{"compound": "KSnIO₆", "space_group": "P312", "method": "r²SCAN", "electron effective mass [m₀]": 0.60}
{"compound": "Na2LiUSe4", "space_group": "Fmmm", "method": "r²SCAN", "electron effective mass [m₀]": 9.30}
{"compound": "MoTe₂O₇", "space_group": "P2₁/c", "method": "r²SCAN", "electron effective mass [m₀]": 3.70}
{"compound": "C10H16O4", "space_group": "P-1", "method": "r²SCAN+rVV10", "electron effective mass [m₀]": 2.20}